Calculated properties

ZnZr8N4 in I4/m was studied in r²SCAN, where its stiffness coefficient c16 equals 26.8 GPa. In2NbTi in P4/mmm, #123 was studied in r²SCAN, where its stiffness coefficient c11 equals 138 GPa, its stiffness coefficient c12 equals 88.2 GPa, its stiffness coefficient c13 equals 88.3 GPa, its stiffness coefficient c33 equals 175 GPa, its stiffness coefficient c44 equals 86.9 GPa and its stiffness coefficient c66 equals 92.4 GPa. aurous iodide in P42/ncm, #138 was studied in r2SCAN+rVV10, where its stiffness coefficient c11 equals 30.3 GPa, its stiffness coefficient c12 equals 10.9 GPa, its stiffness coefficient c13 equals 13.0 GPa, its stiffness coefficient c33 equals 27.0 GPa, its stiffness coefficient c44 equals 8.9 GPa and its stiffness coefficient c66 equals 5.5 GPa. Within r²SCAN, Sr2Zn2P3 in C2/m is found to have a stiffness coefficient c44 of 49.1 GPa, a stiffness coefficient c55 of 43.6 GPa, a stiffness coefficient c66 of 35.8 GPa, a stiffness coefficient c15 of -6.3 GPa, a stiffness coefficient c25 of 3.2 GPa and a stiffness coefficient c35 of -5.0 GPa.